elementary step Mo(C6H6)2* → Mo(C6H6)* + C6H6* on Mo(110) at an H precoverage of 11.4 nm⁻², 1.75 nm² surface supercell | harmonic transition-state theory on rev-vdW-DF2 (remark: this method missed its lab check on clean surfaces' barriers; any barrier to entering the layer is left out; DFT didn't follow the whole path; may be too fast, as any rise to the separated fragments isn't counted) | log10 of the reaction probability per collision from the gas (300 °C, if the layer doesn't block it) 0.0
reaction Ru(EtCp)(dmpd)* → Ru(EtCp)* + dmpd* on Ru(0001) precovered with 5.0 H per nm², 1.59 nm² cell, dmpd: 2,4-dimethylpentadienyl | harmonic transition-state theory on r2SCAN+rVV10//rev-vdW-DF2 (remark: the same calculation in rev-vdW-DF2 missed its lab check on clean surfaces' barriers; the search may have missed a lower arrangement of the layer; any barrier to entering the layer is left out; DFT didn't follow the whole path; may be too fast, as any rise to the separated fragments isn't counted) | log10 of the reaction probability per collision from the gas (300 °C, if the layer doesn't block it) 0.0